First-principles data

Calculations on a (11-20)-oriented trigonal RuCo2Ag surface [P3m1, no. 156] (slab thickness = 7.9 Å) with r²SCAN+rVV10 yield a calculated VBM–CBM gap of 0.00 eV. Calculations on a (100) film of CoPt2Ni4 (about 8 Å thick (on the ordered crystal's own axes)) with HSE06 yield a calculated VBM–CBM gap of 0.00 eV. Calculations on delafossite CuCoO2 with r2SCAN yield a calculated VBM–CBM gap of 1.01 eV. Calculations on trigonal Ca2TeCl2 [P-3m1, no. 164] with HSE06 yield a calculated VBM–CBM gap of 3.58 eV. With rSCAN, we obtain for NaRhS2 [P-3m1] a calculated VBM–CBM gap of 1.19 eV. With optB88-vdW, we obtain for hexagonal La3Ni2IrZn3 [P-6, no. 174] a calculated VBM–CBM gap of 0.00 eV. Calculations on monoclinic Ge5Se3S3 [Cm, no. 8] with PBEsol yield a calculated VBM–CBM gap of 0.00 eV. With HISS, we obtain for the (10-10) surface of Hg [P63/mmc] (11.0 Å film) a calculated VBM–CBM gap of 0.00 eV. In the lab, bulk Hg (solid, R-3m) shows a band gap of 0 eV (a metal, no gap).